LiAl3N2O2F12 (space group R-3m) was studied in r2SCAN+rVV10, where its E_f equals -2.82 eV per atom.